First-principles data

optB88-vdW//rev-vdW-DF2 predicts that the reaction Ru(Me-amd)2(CO)2(g) → Ru(s) + 2 CH3NC(CH3)NCH2(g) + 2 CO(g) + H2(g) (Me-amd: N,N'-dimethylacetamidinate) (remark: this method missed its lab check, putting depositions too far uphill) has a ΔG at 400 °C with each gas at 1 bar of 0.21 eV. optB88-vdW//rev-vdW-DF2 predicts that the reaction 50/3 CuAl2(s) + [Cu(Me-amd)]2(g) → 8/3 Al4C3(s) + 56/3 CuAl(s) + 4 AlN(s) + 9 H2(g) (Me-amd: N,N'-dimethylacetamidinate) (remark: this method missed its lab check, putting depositions too far uphill) has a ΔG at 200 °C with each gas at 1 bar of -22.48 eV, a ΔG at 300 °C with each gas at 1 bar of -23.10 eV and a ΔG at 400 °C with each gas at 1 bar of -23.72 eV. RPBE//rev-vdW-DF2 gives the reaction 2 Ru(Me-amd)2(CO)2(g) + 4 SiHCl3(g) → Ru2Si3(s) + SiCl4(g) + 4 CH3NCCH2(g) + 4 HCN(g) + 4 CO(g) + 4 H2(g) + 8 HCl(g) (Me-amd: N,N'-dimethylacetamidinate) (remark: this method missed its lab check, putting depositions too far uphill) a ΔG at 300 °C with each gas at 1 bar of -0.37 eV.